First-principles data

| compound | case | functional | remark | result |
|---|---|---|---|---|
| otherwise H-passivated Si(001)-2×1 surface | reaction GaCl3(g) → GaCl2* + Cl* (dissociative adsorption) at the two atoms of one dimer (bare Si and bare Si), periodic surface cell, 2.36 nm² | r2SCAN+rVV10 | - | zero-point correction to the reaction energy (from the separated reactants to the product) 0.04 eV |
| otherwise H-passivated Ge(001)-2×1 surface | reaction BH3(g) → BH2* + H* (dissociative adsorption) at the two atoms of one dimer (bare Ge and bare Ge), periodic surface cell, 2.56 nm² | r2SCAN+rVV10 | other bonds change too | zero-point correction to the reaction energy (from the separated reactants to the product) 0.06 eV |
| otherwise H-covered Si(111) | reaction CH3* + H* → CH4(g) (recombinative desorption) at two neighbouring top atoms (Ge-CH3 and Ge-H), 1.15 nm² cell | r2SCAN+rVV10 | a state with two lone dangling bonds may have a lower, spin-polarized form | zero-point correction to the reaction energy (to the separated products) 0.01 eV |